First-principles data

In8SeSTe6 (space group Cmm2) | DFT (PBE) | unit-cell parameter a: 7.133 Å | unit-cell parameter b: 12.08 Å | c-axis lattice parameter: 12.10 Å | density ρ: 5.717 g/cm^3 | mean nearest-neighbor separation: 2.931 Å | shortest In–neighbor distance in the first coordination shell: 2.521 Å
Al2AsSb (space group C222), -1.5% [100] uniaxial strain | DFT (PBEsol) | unit-cell parameter a: 5.841 Å | unit-cell parameter b: 17.81 Å | c-axis lattice parameter: 5.954 Å | density ρ: 4.032 g/cm^3 | mean nearest-neighbor separation: 2.516 Å | shortest Sb–neighbor distance in the first coordination shell: 2.638 Å